Computed values

When triisobutylaluminium adsorbed on amorphous SiO₂ with 4.1 OH per 100 Å² of surface (lateral cell area: 1.45 nm²) is calculated with HSE06-D3(BJ)//r²SCAN+rVV10 (remark: not checked against measurements; one patch of a glass that a learned potential made; the slab has a lower form), the molecular E_ads, negative for exothermic adsorption is -1.55 eV.